DFT results

HgZn3S3Se (P3m1), Ag substituting for Hg (next to 4 S), 12.5% Ag by PBEsol (remark: doubtful: the moment doesn't fit the electron count, so bands are partly filled on this k-mesh) => theoretical widest gap near the Fermi level 0.336 eV, theoretical gap between filled and empty levels 0.000 eV
Ti4CrCN4 (R3m), neutral C interstitial, 40-atom cell by HSE06 => largest spin moment on one atom 2.533 μB
Hf2CuGa2 (P4/mbm), (100) surface, 9.5 Å film by r2SCAN => surface energy 2.06 J/m²
ZrReSe4, In_Re in a sheet, substituted fraction x = 1/6 by HSE06 => work function 5.69 eV